Computed values

* In2CoSc3 in P4/mmm: DFT (PBEsol) elastic constant C13 78.46 GPa, elastic constant C33 102.8 GPa, elastic constant C44 61.45 GPa, largest spin moment on one atom 0.837 μB, Poisson's ratio (Hill average) 0.300, longitudinal speed of sound in a polycrystal 4.776 km/s
* LaLuCu2O2S2 in P4mm: DFT (PBEsol) elastic constant C13 67.95 GPa, elastic constant C33 125.3 GPa, elastic constant C44 14.41 GPa, Poisson's ratio (Hill average) 0.356, longitudinal speed of sound in a polycrystal 4.380 km/s, transverse speed of sound in a polycrystal 2.074 km/s
* BaInGeH in P3m1: DFT (PBEsol) elastic constant C13 23.60 GPa, elastic constant C33 50.08 GPa, elastic constant C44 37.21 GPa, Poisson's ratio (Hill average) 0.200, longitudinal speed of sound in a polycrystal 3.851 km/s, transverse speed of sound in a polycrystal 2.359 km/s
* Rb2CrBr4 in I4/mmm: DFT (PBEsol) elastic constant C13 10.34 GPa, elastic constant C33 36.48 GPa, elastic constant C44 4.18 GPa, largest spin moment on one atom 3.635 μB, Poisson's ratio (Hill average) 0.322, longitudinal speed of sound in a polycrystal 2.771 km/s
* InGeSbI6 in P312: DFT (PBEsol) elastic constant C13 12.00 GPa, elastic constant C33 16.40 GPa, elastic constant C44 7.43 GPa, Poisson's ratio (Hill average) 0.346, longitudinal speed of sound in a polycrystal 2.157 km/s, transverse speed of sound in a polycrystal 1.045 km/s
* AuPdTi in I4mm: DFT (PBEsol) elastic constant C13 140.0 GPa, elastic constant C33 305.9 GPa, elastic constant C44 79.26 GPa, Poisson's ratio (Hill average) 0.373
* WRh2Al in P4/mmm: DFT (PBEsol) elastic constant C13 189.6 GPa, elastic constant C33 376.5 GPa, elastic constant C44 178.7 GPa, Poisson's ratio (Hill average) 0.262, longitudinal speed of sound in a polycrystal 6.064 km/s, transverse speed of sound in a polycrystal 3.444 km/s
* Cd5MgSe2Te4 in P3m1: DFT (PBEsol) elastic constant C13 30.18 GPa, elastic constant C33 70.54 GPa, elastic constant C44 11.15 GPa, Poisson's ratio (Hill average) 0.359, longitudinal speed of sound in a polycrystal 3.341 km/s, transverse speed of sound in a polycrystal 1.565 km/s
* In2Se5 in I4/m: DFT (PBEsol) elastic constant C13 11.35 GPa, elastic constant C33 78.34 GPa, elastic constant C44 10.66 GPa, Poisson's ratio (Hill average) 0.216, longitudinal speed of sound in a polycrystal 2.862 km/s, transverse speed of sound in a polycrystal 1.723 km/s
* CaBaBO3F in P-6: DFT (PBEsol) elastic constant C13 47.41 GPa, elastic constant C33 181.6 GPa, elastic constant C44 29.33 GPa, Poisson's ratio (Hill average) 0.322, longitudinal speed of sound in a polycrystal 5.369 km/s, transverse speed of sound in a polycrystal 2.750 km/s
* Cu2AgTa in P4/mmm: DFT (PBEsol) elastic constant C13 147.1 GPa, elastic constant C33 181.1 GPa, elastic constant C44 88.09 GPa, Drude plasma energy (mean over directions) 5.869 eV, Drude plasma energy (in the basal plane) 6.413 eV, Drude plasma energy (along c) 4.592 eV
* Sn2MgBeP4 in I-42m: rVV10 elastic constant C13 48.51 GPa, elastic constant C33 87.19 GPa, elastic constant C44 47.71 GPa, Poisson's ratio (Hill average) 0.262, longitudinal speed of sound in a polycrystal 5.612 km/s, transverse speed of sound in a polycrystal 3.189 km/s
* Hf3Si3N8 in R-3m: HISS+SOC elastic constant C13 158.4 GPa, elastic constant C33 547.1 GPa, elastic constant C44 99.80 GPa, Poisson's ratio (Hill average) 0.322, longitudinal speed of sound in a polycrystal 7.084 km/s, transverse speed of sound in a polycrystal 3.630 km/s
* AuNaF6 in R-3: vdW-DF-C09 elastic constant C13 21.55 GPa, elastic constant C33 82.20 GPa, elastic constant C44 18.12 GPa, Poisson's ratio (Hill average) 0.283, longitudinal speed of sound in a polycrystal 3.145 km/s, transverse speed of sound in a polycrystal 1.729 km/s
* Rb2SeBr4 in I4/mmm: SG4 elastic constant C13 4.57 GPa, elastic constant C33 15.51 GPa, elastic constant C44 4.58 GPa, Poisson's ratio (Hill average) 0.244, longitudinal speed of sound in a polycrystal 2.062 km/s, transverse speed of sound in a polycrystal 1.200 km/s
* CdMg3O4 in P3m1: DFT (PBEsol) elastic constant C13 80.62 GPa, elastic constant C33 203.4 GPa, elastic constant C44 29.95 GPa, Poisson's ratio (Hill average) 0.357, longitudinal speed of sound in a polycrystal 6.385 km/s, transverse speed of sound in a polycrystal 3.007 km/s
* ZnCd2MgTe4 in R3m: DFT (PBEsol) elastic constant C13 27.85 GPa, elastic constant C33 70.52 GPa, elastic constant C44 12.63 GPa, Poisson's ratio (Hill average) 0.340, longitudinal speed of sound in a polycrystal 3.398 km/s, transverse speed of sound in a polycrystal 1.671 km/s
* CuIn3P2S2 in P-4m2: HSE06 hybrid DFT elastic constant C13 54.04 GPa, elastic constant C33 88.30 GPa, elastic constant C44 40.64 GPa, Poisson's ratio (Hill average) 0.303, longitudinal speed of sound in a polycrystal 4.815 km/s, transverse speed of sound in a polycrystal 2.559 km/s
* Ir2RhNb in P4/mmm: DFT (PBEsol) elastic constant C13 229.4 GPa, elastic constant C33 516.7 GPa, elastic constant C44 246.1 GPa, Drude plasma energy (mean over directions) 5.665 eV, Drude plasma energy (in the basal plane) 5.786 eV, Drude plasma energy (along c) 5.416 eV
* Sn2CdSrO6 in R3: DFT (PBEsol) elastic constant C13 95.50 GPa, elastic constant C33 197.3 GPa, elastic constant C44 66.34 GPa, Poisson's ratio (Hill average) 0.299, longitudinal speed of sound in a polycrystal 5.960 km/s, transverse speed of sound in a polycrystal 3.191 km/s
* Al3PAs2 in P63mc: DFT (PBEsol) elastic constant C13 39.08 GPa, elastic constant C33 155.6 GPa, elastic constant C44 32.44 GPa, Poisson's ratio (Hill average) 0.278, Vickers hardness (empirical estimate) 6.044 GPa, longitudinal speed of sound in a polycrystal 6.299 km/s
* PbMgSe2 in P-3m1: DFT (PBEsol) elastic constant C13 38.45 GPa, elastic constant C33 117.0 GPa, elastic constant C44 37.02 GPa, Poisson's ratio (Hill average) 0.283, longitudinal speed of sound in a polycrystal 3.842 km/s, transverse speed of sound in a polycrystal 2.115 km/s
* LiAg2SbS4 in I-4: DFT (PBEsol) elastic constant C13 39.79 GPa, elastic constant C33 53.73 GPa, elastic constant C44 17.28 GPa, Poisson's ratio (Hill average) 0.367, longitudinal speed of sound in a polycrystal 3.846 km/s, transverse speed of sound in a polycrystal 1.761 km/s
* NiPtAs2 in P-3m1: HSE06 hybrid DFT elastic constant C13 107.3 GPa, elastic constant C33 263.4 GPa, elastic constant C44 38.54 GPa, Poisson's ratio (Hill average) 0.377, longitudinal speed of sound in a polycrystal 4.429 km/s, transverse speed of sound in a polycrystal 1.968 km/s